Simulation summary

alpha-aluminum(III) oxide, phosphorus-for-oxygen substitution, charge 0, spin 1/2, about C2 symmetry, nucleus: Al with 6 O at 1.86 to 1.97 Å, 4.71 Å from the atom with the most spin, mean of 2 alike / HSE / aluminum-27 nuclear quadrupole coupling eQV_zz/h 1.97 MHz / η 0.27 / integrated spin magnetization in the atom's Voronoi volume 0.005 electrons / s contribution to the site's PAW-sphere spin magnetisation 0.001 electrons / p-projected spin magnetization within the atom's PAW sphere 0.002 electrons / N_d↑ − N_d↓ in the atom's PAW sphere 0.001 electrons
wurtzite aluminium nitride (space group P6₃mc), nitrogen on the aluminum site, charge +1, spin 1/2, about Cs symmetry, nucleus: Al with 4 N at 1.86 to 2.09 Å, 3.09 Å from the atom with the most spin, mean of 2 alike / HSE / aluminum-27 nuclear quadrupole coupling eQV_zz/h 10.9 MHz / η 0.43 / integrated spin magnetization in the atom's Voronoi volume 0.005 electrons / p-projected spin magnetization within the atom's PAW sphere 0.001 electrons / N_d↑ − N_d↓ in the atom's PAW sphere 0.001 electrons